Simulation summary

the reaction AlH(CH3)2* → AlH(CH3)* + CH3* on Al-terminated Al3Ti(110) precovered with 6.4 I per nm², 1.4 nm² cell
functional: RPBE//rev-vdW-DF2
remark: the layer has a lower arrangement that the search missed; the surface itself rearranges; counts from the reactant's rearranged layer; any barrier to entering the layer is left out
energy of the transition state relative to the gas-phase reactant: 0.80 eV

NiSi (Pnma), randomly placed S atoms on Si sites, 12.0 per 100 lattice sites, or 24% of the Si sites
functional: DFT-PBEsol
shortest distance from S to the nearest S: 2.89 Å
shortest distance from S to the nearest Si: 2.59 Å
shortest distance from S to the nearest Ni: 2.16 Å
shortest distance from Si to the nearest Si: 2.57 Å
shortest distance from Si to the nearest Ni: 2.21 Å
shortest distance from Ni to the nearest Ni: 2.51 Å

gaseous Sc(CH3NCH2)(N(CH3)2)2
functional: ωB97M-V//ωB97X-D3(BJ)
ground-state spin multiplicity: 2

silicon dangling bond back-bonded to three O atoms with an F atom added, near the interface of SiO2 on silicon(001) (model 2), depth in a-SiO2 = 2.6 Å, relative to interface 1
functional: DFT (r2SCAN)
remark: one site in one model; the site was built around H, so may be tight; a lower structure may be missing; not checked against measurements
binding energy (positive if bound) relative to a free F atom (charge 0 before and after): 7.11 eV
binding energy (positive if bound) relative to a free F atom (Fermi level at the VBM of Si): 7.11 eV
binding energy (positive if bound) relative to a free F atom (Fermi level at mid-gap of Si): 7.11 eV
binding energy (positive if bound) relative to a free F atom (Fermi level at the CBM of Si): 7.11 eV

beta-silicon nitride, magnesium–hafnium complex (Mg_Si–Hf_Si), total magnetic moment 0 μB for q = 0 and 1 μB for q = -1
functional: DFT (r2SCAN)
remark: one vibration describes it poorly; such values missed their lab check
effective phonon energy (charge 0, along the 0/-1 configuration coordinate): 75 meV
Huang Rhys factor (charge -1, from the geometry of charge 0): 100
effective phonon energy (charge -1, along the 0/-1 configuration coordinate): 32 meV
emission width at 0 K (electron capture at charge 0): 0.73 eV

reaction SiH3CH3* → CH3* + SiH3* on Si-terminated IrSi(011) (axes b < a < c) precovered with 2.5 CH2CHCH2 per nm², periodic surface cell of 1.57 square nanometres
functional: r2SCAN+rVV10//rev-vdW-DF2
remark: not checked against measurements; the layer rearranges into a higher form than its reference, and a lower one may exist
reaction energy (each species adsorbed separately): -1.63 eV

Si–O bond cleavage in Si(OH)F2-OSiH3 (a cluster model of SiO2) by HF in aqueous solution, microsolvated with 1 extra H2O, 1 mol·L⁻¹ etchant, associative (via adduct)
functional: r2SCAN-D4/SMD//B3LYP-D4
remark: this method missed its lab check
Gibbs energy of the third intermediate relative to the separated reactants (adduct, 25 °C): 23.0 kJ/mol
Gibbs energy of the product complex relative to the separated reactants (25 °C): 16.1 kJ/mol

monoclinic ZrO2 (P21/c), Cl on O's site next to Y on Zr's site, charge -1, spin 1/2, on the O site with 3 Zr at a mean 2.09 Å, about C1 symmetry, nucleus: O with 4 Zr at 2.15 to 2.29 Å, 3.76 Å from the atom with the most spin
functional: hybrid DFT (HSE06)
isotropic ¹⁷O hyperfine coupling a: -0.72 MHz
axial ¹⁷O hyperfine coupling b (A∥ = a + 2b): -2.34 MHz
quadrupole coupling eQVzz/h of ¹⁷O: -0.48 MHz
field-gradient asymmetry η: 0.75
net spin on the atom (in its Voronoi cell): 0.023 electrons
net p spin on the atom (in its PAW sphere): 0.008 electrons